DFT results

Ru4V3Zr in P4/mmm by DFT (r2SCAN) → computed band-gap energy 0.00 eV